Simulation summary

DFT (r2SCAN) predicts that a S-on-Te substitution (S_Te) in tetragonal ScPd5Te (P4/mmm, tetragonal) (1 out of 4) has a substitutional energy of 0.3 eV.
DFT-PBEsol gives a Ca-on-Mg substitution (Ca_Mg) in tetragonal MgIn2SnAs4 (I-42m, tetragonal) (1 out of 4) a substitutional energy of -0.3 eV.